KHf2SbS6 (C2/m) (temperature: 600, bands: hse06, doping: 21) was studied in Boltzmann transport with scattering in proportion to the density of states (r2SCAN's bands fitted to HSE06's, with spin-orbit coupling), where its thermopower at 600 K for electron doping of 10²¹ cm⁻³ in the DOS scattering model equals -135 μV K⁻¹ and its p-type Seebeck coefficient S (p = 10²¹ cm⁻³, T = 600 K, τ⁻¹ ∝ DOS) equals 143 μV K⁻¹. Within DFT (r2SCAN), the (0001) surface of ScInS2 (R-3m) (remark: may be polar) is found to have a surface formation energy of 0.54 J/m². rhombohedral Ti$_3$PbO$_7$ (R-3m, No. 166) was studied in hybrid DFT (HSE06), where its high-frequency relative permittivity equals 6.03, its lowest zone-center optical phonon frequency equals -189 1/cm and its highest zone-centre phonon wavenumber with the longitudinal-optical (LO) correction equals 836 1/cm. Within Boltzmann equation in PET-MAD, on a structure that the potential relaxed and DFT didn't, orthorhombic aluminum antimonate (Cmmm, No. 65) (temperature: 300) is found to have a MLIP-BTE fraction of phonon thermal conductivity arising from intermode tunneling at room temperature of 0.61 %, a relative contribution of four-phonon processes to the scattering of heat-carrying modes at room temperature, from the Boltzmann transport equation with a machine-learned potential of 2.7 %, a phonon mean-free-path at a normalised accumulated thermal conductivity of 0.5 at room temperature (Peierls–Boltzmann equation, ML interatomic potential) of 70.4 nm, an a-axis lattice thermal conductivity at room temperature (BTE, machine-learned potential) of 44.15 W/mK, a MLIP-based phonon thermal conductivity in the b direction at room temperature from Boltzmann transport theory of 27.07 W/mK and a phonon thermal conductivity along the c axis at room temperature from the BTE with an ML potential of 54.26 W/mK. tetragonal CdBaSi (P4/nmm, No. 129) was studied in r2SCAN+rVV10, where its ΔE$_f$ equals -0.41 eV atom⁻¹. Within DFT (r2SCAN), an orthorhombic Au$_6$Sc$_2$Y(211) slab (Immm, No. 71) is found to have a WF of 3.77 eV. Within r2SCAN+rVV10, hexagonal BiSnIn (P6$_3$/mmc, No. 194) is found to have a modulus of elasticity in shear of 20 GPa and a Young's modulus (Y) of 54 GPa. Within DFT (r2SCAN), orthorhombic TiZnCuO$_4$ (Imma, No. 74) is found to have an average volume per atom of 10.8 Å3/atom. Within DFT (r2SCAN), hexagonal TaTiN$_2$ (P6$_3$/mmc, No. 194) is found to have a spin polarization of the current (negative for minority spin) of 11 %, an ω$_p$,min over all directions of 3.95 eV, a highest Drude plasma frequency along any direction of 4.89 eV, a ρ$_{0λ}$ of 10.8 10⁻¹⁶ Ω m², a ρ$_{0λ}$ along the optimal transport axis of 8.2 10⁻¹⁶ Ω m² and a ρ × λ (worst-case axis) of 12.9 10⁻¹⁶ Ω m². orthorhombic AlGa$_2$Mg$_6$LiTe$_9$ (C222, No. 21) was studied in r2SCAN+rVV10, where its computed Kane energy parameter of the lowest vertical band-to-band transition equals 3.47 eV. Within DFT (r2SCAN), rhombohedral ZrScLaBaO$_6$ (R3, No. 146) is found to have a high-frequency relative permittivity of 4.53, a lowest zone-center optical phonon frequency of 75 1/cm, a highest zone-centre phonon wavenumber with the longitudinal-optical (LO) correction of 740 1/cm and an average polar-mode frequency ⟨ω⟩ of 127 1/cm. tetragonal Mn$_2$Sr$_2$OSe$_2$F$_2$ (I4/mmm, No. 139) was studied in hybrid DFT (HSE06), where its computed minimum direct band gap equals 3.35 eV. orthorhombic ZnAsP (Pna2$_1$, No. 33) was studied in r2SCANh, where its static ε$_r$ equals 9.8. hexagonal HgPdEr (P-62m, No. 189) was studied in DFT (r2SCAN), where its modulus of elasticity in shear equals 23 GPa and its Young's modulus (Y) equals 65 GPa. monoclinic BeSiO$_3$ (Cc, No. 9) was studied in a fit to the RPA's screening (on r2SCAN's bands), where its range-separation parameter μ equals 1.43 Å⁻¹. Within DFT (r2SCAN), tetragonal Cu$_4$Ge (I4/m, No. 87) is found to have a modulus of elasticity in shear of 48 GPa and a Young's modulus (Y) of 130 GPa. orthorhombic Ba2SiO4 (Pnma) (temperature: 300) was studied in Boltzmann equation in PET-MAD, on a structure that the potential relaxed and DFT didn't, where its Tr(κ$_L$)/3 at room temperature (BTE, ML interatomic potential) equals 0.95 W/mK, its lattice contribution to the thermal conductivity at room temperature, maximum over all directions (Boltzmann transport, machine-learnt potential) equals 1.11 W/mK, its MLIP-BTE phonon thermal conductivity at room temperature, minimised over all directions equals 0.72 W/mK, its κ$_L$ anisotropy (max/min) at room temperature from the phonon BTE with an ML potential equals 1.54, its isotopically pure mean κ$_L$ at room temperature (MLIP, BTE) equals 0.95 W/mK and its average phonon linewidth-to-frequency ratio at room temperature from the Boltzmann transport equation with a machine-learned interatomic potential equals 6.08 %. monoclinic Al$_7$MgCu$_{24}$S$_{32}$ (Cm, No. 8) was studied in DFT (r2SCAN), where its average volume per atom equals 18.0 Å3/atom. Within r2SCAN+U, LuV(BO3)2 (R-3) is found to have a bulk modulus B of 180 GPa. Within DFT (r2SCAN), Ba6ThO8 (Fm-3m) is found to have a computed minimum direct band gap of 3.14 eV. Within a photodiode's simulation (drift-diffusion from r2SCAN and HSE06, with an input set by hand), orthorhombic Hf$_3$O$_3$N$_2$ (Cmcm, No. 63) (wavelength: 248, thickness: 2000, diameter: 50, bias: 3, gap: HSE06, bands: semilocal, shift: 0.26) (remark: with an input set by hand) is found to have a photodiode cut-off frequency of 3.52 GHz, a quantum efficiency η at λ = 248 nm of 84 %, a bandwidth × quantum efficiency of 2.97 GHz and a J$_{sat}$ of 855.0 A/cm². NdTiTaO6 (C2) was studied in r2SCANh, where its crystal density equals 6.82 g cm⁻³. Within phonons at Γ and the response to a field (r2SCAN+rVV10), triclinic disilicon tritelluride (P1, No. 1) (temperature: 900, bands: hse06, carriers: electrons, doping: 19) is found to have a static relative permittivity supplied to AMSET of 8.3 and an effective PO phonon energy ħω_PO of 25 meV. Within r2SCAN+rVV10, Ba3Sb (Cmcm) (no spin) is found to have a ΔE$_f$ of -0.76 eV atom⁻¹. orthorhombic HgCuSeI (Pmma, No. 51) was studied in HSE06+D3, where its average volume per atom equals 26.9 Å3/atom. InSnGeAs (Pmn21) was studied in r2SCAN+rVV10 (remark: without spin-orbit coupling), where its computed band-gap energy equals 0.00 eV. YS2 (P4/nmm) was studied in DFT (r2SCAN), where its reflectance contrast between polarisations at 633 nm equals 55 points. As measured, NaTaO3 (Pnma) has a density of 7.127 g/cm³ (single crystal). As measured, NaTaO3 (perovskite, Pnma) has a band gap of 4.0 eV (powder, solid-state synthesis at 850 °C). rhombohedral sodium tantalum oxide (R-3c, No. 167) was studied in hybrid DFT (HSE06), where its computed minimum direct band gap equals 4.18 eV, its crystal density equals 7.07 g cm⁻³ and its signed distance to the hull of all other phases (positive above) equals -49 meV atom⁻¹. cubic CuCsSeS$_3$ (P2$_1$3, No. 198) was studied in r2SCAN+rVV10, where its computed minimum direct band gap equals 1.97 eV. Measurements on Al2O3 (phase not stated) find a size of the birefringence of 0.008. Measurements on Al2O3 (ruby, R-3c) find a refractive index of 1.77 (ruby). orthorhombic aluminum oxide (Pnnm, No. 58) was studied in r2SCAN, of the electrons alone, at long wavelengths, where its birefringence magnitude equals 0.004 and its index of refraction equals 1.689. monoclinic molybdenum(VI) oxide (Cm, No. 8) (gap: G0W0) was studied in the Bethe-Salpeter equation (on r2SCAN's bands), where its BSE-calculated electron–hole binding energy of the lowest-lying spin-singlet exciton equals 0.886 eV, its energy separation from S$_1$ to the first bright excitonic state equals 0.000 meV, its energy spacing from the lowest singlet exciton (S$_1$) to the first nondark one equals 0.000 meV, its first bright exciton's total oscillator strength equals 1.35 per nm³, its oscillator strength of the first bright exciton along its strongest polarization direction equals 4.0 per nm³ and its exciton singlet–triplet splitting equals 323.1 meV. orthorhombic Ga$_2$Zn$_3$Te$_4$ (Pmm2, No. 25) was studied in r2SCAN+rVV10, where its bulk modulus B equals 49 GPa.